* SrTa3O6 (space group R3m), neutral missing Ta atom (v_Ta), supercell of 50 atoms: BLYP electronic density of states near the Fermi level (within about 0.4 eV) 0.364 states/eV per atom
* CaY8 (110) (space group I4/mmm), 22.6 Å thick film: r²SCAN mean nearest-neighbor separation 3.497 Å, distance between the top and bottom atomic planes of the slab 20.31 Å, shortest interatomic distance d_min 3.405 Å
* Pd2NiAu (11-20) (space group R-3m), 6.9 Å thick film: r²SCAN work function 4.76 eV
* Ba3ScPb2O9 (space group P-3m1), Cd substituting for Pb, 1 in 4: HSE (remark: doubtful: a missing or small moment may come from starting with too little spin, or none) energy of substitution 3.31 eV
* In5GaP2As4 (space group P3m1), neutral As on the P site (As_P) (next to 4 In), supercell of 36 atoms: GGA-PBEsol calculated E_LUMO − E_HOMO 0.000 eV
* Ti5Cr3N8 (space group P4mm): vdW-DF2 (remark: doubtful: it includes the strain energy of another functional's geometry) enthalpy of formation -1.37 eV per atom
* ScCuSnS3 (space group Cmc21): MACE-MPA-0 (machine-learned potential) compression modulus 34 GPa
* VSnS3Te (space group P3m1), neutral missing Sn atom (Va_Sn), supercell of 24 atoms: PBEsol+DMFT largest screened d-shell local moment in the paramagnetic phase 1.252 Bohr magnetons, maximum short-time (τ = 0) d-shell moment 2.145 Bohr magnetons
* MgHg2Te3 (space group P3m1), neutral missing Te atom (v_Te) (site 1 of 6), 48-atom cell, μi = μi(pure element): GGA-PBEsol defect formation enthalpy ΔHf 1.42 eV
* Cs2NaLi3As2 (space group Pm), substitutional Sr impurity at the Na site (Sr_Na), 1 out of 4: r²SCAN+D3(BJ) (remark: doubtful: it includes the strain energy of another functional's geometry) energy of substitution 0.30 eV
* Cs3CdCl5 (space group I4/mcm), neutral missing Cl atom (v_Cl) (6-fold site), supercell of 36 atoms: PBE0-1/3 calculated E_LUMO − E_HOMO 2.883 eV, net spin magnetic moment per cell 1 Bohr magnetons, largest local spin magnetic moment μ_spin 0.254 Bohr magnetons
* CaPdPtGe2 (space group I-4m2), substitutional Co impurity at the Pd site (Co_Pd), 1 out of 5: r²SCAN electronic density of states near the Fermi level (within about 0.4 eV) 0.470 states/eV per atom, spin polarisation near the Fermi level -0.41 %, net spin magnetic moment per cell 1.598 Bohr magnetons, largest local spin magnetic moment μ_spin 1.471 Bohr magnetons
* YNiCuSi2 (space group I-4m2): r²SCAN lattice parameter a 3.958 Å, c 9.675 Å, ρ_calc 5.858 g/cm^3, mean nearest-neighbor separation 2.471 Å, shortest interatomic distance d_min 2.328 Å
* Zr4RuRh (101) (space group P4/mmm), 9.4 Å thick film: optB88-vdW electronic density of states near the Fermi level (within about 0.2 eV) 0.872 states/eV per atom
* MgPb5SSe5 (space group P2/m): r²SCAN lattice parameter a 7.421 Å, length of lattice vector b 4.261 Å, c 10.46 Å
* BaSrMgTaO6 (space group F-43m): GGA-PBEsol electronic density of states near the Fermi level (within about 0.4 eV) 0.686 states/eV per atom
* Al (10-10) (space group R-3m), 10.7 Å thick film: HSE electronic density of states near the Fermi level (within about 0.2 eV) 0.381 states/eV per atom
* VFe2Pt3 (101) (space group P4/mmm), 10.5 Å thick film: r²SCAN (remark: doubtful) total magnetic moment per atom 1.30 μB per atom
* Mn2AlSi (space group P4/mmm), (110) surface, 6.1 Å film: r²SCAN mean nearest-neighbor separation 2.457 Å, distance between the top and bottom atomic planes of the slab 4.774 Å, shortest interatomic distance d_min 2.424 Å
* Zr4As3 (space group I-43d), neutral Zr self-interstitial (Zr_i), supercell of 28 atoms: r²SCAN maximum change in position of a host atom 0.403 Å
* LaYSc2O6 (space group Pmn21), neutral missing O atom (v_O) (site 4 of 4), 40-atom cell, μi = μi(pure element): HSE defect formation enthalpy ΔHf 6.70 eV
* YZr2Ga (001) (space group Cmcm), 8.3 Å thick film: HSE (remark: doubtful: it includes the strain energy of another functional's geometry) specific surface energy 1.41 J/m2
* Ag3GaTe4 (space group I-42m), neutral missing Te atom (v_Te), 32-atom cell, μi = μi(pure element): LDA (remark: doubtful: it includes the strain energy of another functional's geometry) defect formation enthalpy ΔHf 1.30 eV
* Zr4InGeN2 (space group P-6m2): GGA-PBEsol volume per atom 16.3 Å³/atom